First-principles data

[r²SCAN] BaGaP2O8 (space group P-3, #147), Sb_P, 1 out of 6: lattice constant a = 5.023 Å, unit-cell edge length c = 7.510 Å, average nearest-neighbor distance at the 4-coordinate dopant site = 1.869 Å, ΔV/V (per-atom volumes) = 3.224 %
[LDA] K3H2F (space group Immm, #71) (remark: doubtful: it includes the strain energy of another functional's geometry): E_form = -1.27 eV per atom
[r²SCAN] MgPd4As2 (space group P1, #1), v_As⁰ (site 2 of 4), pure-element reservoirs, 28-atom supercell: energy of formation = 1.28 eV
[optB86b-vdW] IrB (iridium monoboride) (space group P-6m2, #187), (11-20) surface, film 10.6 angstroms in thickness (remark: doubtful: it includes the strain energy of another functional's geometry): γ_surf = 2.63 J/m2
[HSE06] Cr2Se2ClI (space group Pmm2, #25), Br_I, 1 out of 4 (remark: doubtful: it includes the strain energy of another functional's geometry): energy of substitution = -0.58 eV
[PET-OMAD-S (machine-learned potential)] Li2CdSiSe4 (space group I-42m, #121): E_form = -0.80 eV per atom
[r²SCAN] LiZrRhPb (space group F-43m), neutral Pb vacancy, 32-atom cell: average outward displacement of the defect's nearest neighbors = -0.114 Å, maximum change in position of a host atom = 0.235 Å
[r²SCAN] Mn2Fe3Al4, (10-10) film, around 14 Å in thickness, indices relative to the ordered structure's axes: D(E) averaged from about 0.2 eV below to about 0.2 eV above E_F = 0.642 states/eV per atom, near-E_F spin polarization = -31.29 %, maximum atom-resolved spin moment = 3.725 Bohr magnetons
[LDA] TaNbC2 (space group P-6m2, #187), Si_C (next to 3 Nb and 2 Ta), 1 out of 16 (remark: doubtful: it includes the strain energy of another functional's geometry): energy of substitution = 3.21 eV
[GW (G0W0@PBEsol)] K2NaAg3C6N6 (space group P-31m, #162): calculated width of the largest electronic gap close to E_F = 4.395 eV, calculated HOMO-LUMO gap = 4.395 eV
[GGA-PBEsol] La3Ir3Ga2 (space group Cmcm): frequency of the lowest Γ-point optical mode (negative values denote imaginary frequencies) = 33.62 cm⁻¹
[HISS] KY2MnO5 (space group Immm): maximum atom-resolved spin moment = 3.392 Bohr magnetons
[EAM (force field)] CoAu5 (space group P4/mmm, #123): bulk modulus B_0 = 172 GPa
[HSE06] (001)-oriented Au2Ga5 surface (space group C2/c, #15), film 7.4 angstroms in thickness: workfunction = 4.36 eV
[RS-DDH] Sr2CoGe2O7 (space group P-42_1m, #113), v_O⁰ (next to 1 Co and 1 Ge), 48 atoms per supercell: calculated width of the largest electronic gap close to E_F = 4.519 eV, calculated HOMO-LUMO gap = 4.519 eV, total spin moment per cell = 12 Bohr magnetons, maximum atom-resolved spin moment = 2.618 Bohr magnetons
[GGA-PBEsol] Zr6MnSn2 (space group P-62m, #189): D(E) averaged from about 0.4 eV below to about 0.4 eV above E_F = 1.025 states/eV per atom, VRH shear modulus G = 42.92 GPa, Young's modulus (Voigt–Reuss–Hill average) = 114.5 GPa, elastic stiffness c11 = 170.2 GPa, elastic stiffness c12 = 81.15 GPa, elastic stiffness c13 = 98.74 GPa